Calculated properties

Compound; Symmetry; Case; Functional; Remark; Result
intermetallic W2Ni; Cmmm; on the lattice of W2Mo; r2SCAN meta-GGA; -; lowest optical phonon at the zone centre (negative if imaginary) -75.87 cm⁻¹
zinc aluminum oxide Zn2Al2O5; Ima2; -; SevenNet-l3i5 (machine-learned potential); -; lowest optical phonon at the zone centre (negative if imaginary) -85.40 cm⁻¹
CoGe2; Fm-3m; -; MACE-MPA-0 (machine-learned potential); -; lowest optical phonon at the zone centre (negative if imaginary) 182.0 cm⁻¹
zirconium selenide Zr2Se; P-3m1; -; r2SCAN meta-GGA; -; lowest optical phonon at the zone centre (negative if imaginary) 133.3 cm⁻¹
intermetallic CoAl2; Fm-3m; on the lattice of PtAl2; vdW-DF-C09; -; lowest optical phonon at the zone centre (negative if imaginary) 179.2 cm⁻¹
scandium aluminum oxide ScAlO3; P21/m; +3% biaxial strain in the (100) plane, other dimensions held; r2SCAN meta-GGA; -; "lowest optical phonon at the zone centre (negative if imaginary) 126.5 cm⁻¹; mean electronic relative permittivity 3.330; long-wavelength refractive index (mean over directions) 1.825"
sodium iridium selenide NaIrSe2; R3m; -; PET-MAD-S 1.6 (machine-learned potential); -; lowest optical phonon at the zone centre (negative if imaginary) 107.7 cm⁻¹
Ge7Si3; R3m; -; Tersoff (force field); -; lowest optical phonon at the zone centre (negative if imaginary) 65.60 cm⁻¹
strontium palladium platinum germanide Sr2PdPtGe6; Amm2; -; DFT (PBEsol); -; lowest optical phonon at the zone centre (negative if imaginary) 79.22 cm⁻¹
NbOsBi; F-43m; -; DFT (PBEsol); -; "lowest optical phonon at the zone centre (negative if imaginary) 161.2 cm⁻¹; birefringence (extraordinary less ordinary index) 0.000"
gallium chloride GaCl; Cmcm; -; r2SCAN+D3(BJ); doubtful: it relaxed to a cell whose proportions differ from the given one's by over 8%; lowest optical phonon at the zone centre (negative if imaginary) 60.14 cm⁻¹
aluminum hafnium nitride Al2HfN2; R-3m; -; rVV10; -; lowest optical phonon at the zone centre (negative if imaginary) 169.4 cm⁻¹